Computed values

Formula  Space group  System  Method  Density of states within about 0.4 eV of the Fermi energy [states/eV per atom]
tetragonal Mg$_3$ZrIr$_4$  P4/mmm, tetragonal  neutral missing Zr atom, supercell size: 32 atoms  OFR2  0.564
orthorhombic TaWS$_4$  Pmmn, orthorhombic  neutral missing S atom (next to 2 Ta and 1 W), supercell size: 24 atoms  optB88-vdW  0.410